| Compound | Symmetry | Functional | Calculated band gap [eV] |
|---|---|---|---|
| MgCd5Y3Ag3 | Imm2 | r²SCAN | 0.0 |